{"compound": "L11 CuPt", "space_group": "R-3m, rhombohedral", "method": "PET-OMat-S (machine-learned potential)", "ΔEf [eV per atom]": -0.17}
{"compound": "MoCrB", "space_group": "P4/mbm, tetragonal", "system": "1/1 superlattice", "method": "MACE-MPA-0 (machine-learned potential)", "ΔEf [eV per atom]": -0.31}
{"compound": "AlCu3", "space_group": "Pmmn, orthorhombic", "method": "r2SCAN+rVV10", "ΔEf [eV per atom]": -0.20, "experimental value": "AlCu3 (phase not stated): formation enthalpy = -16.8 kcal/mol (298 K)"}
{"compound": "Ir3Ni2", "space_group": "R-3m", "method": "DFT-PBEsol", "ΔEf [eV per atom]": 0.03}
{"compound": "BaSrPb4", "space_group": "P21/m", "system": "2 + 2 superlattice", "method": "DFT-PBEsol", "ΔEf [eV per atom]": -0.46}
{"compound": "KRbH2S2O6", "space_group": "P1, triclinic", "system": "1/1 superlattice", "method": "DFT (LDA)", "remark": "doubtful: it includes the strain energy of another functional's geometry", "ΔEf [eV per atom]": -1.78}
{"compound": "ZrMgO3", "space_group": "R3c, rhombohedral", "method": "SevenNet-l3i5 (machine-learned potential)", "ΔEf [eV per atom]": -3.05}
{"compound": "ordered Sn0.5Ge0.5Te", "system": "2D sheet", "method": "DFT-HSE06", "remark": "doubtful: it includes the strain energy of another functional's geometry", "ΔEf [eV per atom]": -0.08}
{"compound": "In2PdCuAu6", "space_group": "P3m1, trigonal", "system": "1/1 superlattice", "method": "optB86b-vdW", "remark": "doubtful: it includes the strain energy of another functional's geometry", "ΔEf [eV per atom]": -0.02}
{"compound": "InAlK2Sb2", "space_group": "P2/m, monoclinic", "system": "2/2 superlattice", "method": "DFT-HSE06", "ΔEf [eV per atom]": -0.41}
{"compound": "ZnAg2GeTe4", "space_group": "I-4, tetragonal", "method": "DFT-r2SCAN", "ΔEf [eV per atom]": -0.22}
{"compound": "CoTaZr", "space_group": "Fmmm, orthorhombic", "method": "DFT-PBEsol", "ΔEf [eV per atom]": -0.24}
{"compound": "FeRhZr4", "space_group": "I422, tetragonal", "method": "DFT-PBEsol", "ΔEf [eV per atom]": -0.36}
{"compound": "A-type Y2O3", "space_group": "P-3m1", "method": "BLYP", "ΔEf [eV per atom]": -3.85, "experimental value": "Y2O3 (Ia-3): formation enthalpy = -1905.3 kJ/mol (298 K)"}
{"compound": "ZnGeP2", "space_group": "R3m, rhombohedral", "method": "BEEF-vdW", "remark": "doubtful: it includes the strain energy of another functional's geometry", "ΔEf [eV per atom]": -0.13, "experimental value": "ZnGeP2 (I-42d): formation enthalpy = -96.7 kJ/mol"}
{"compound": "MgCdZnHgSe4", "space_group": "Pm", "system": "2 + 2 superlattice", "method": "PET-OMAD-S (machine-learned potential)", "ΔEf [eV per atom]": -0.65}